{"compound": "AgCuCl6", "space_group": "R-3", "method": "SevenNet-l3i5 (machine-learned potential)", "remark": "doubtful: it relaxed to a cell whose proportions differ from the given one's by over 8%", "lowest optical-branch frequency at the BZ center (negative for an imaginary mode) [1/cm]": -76.60}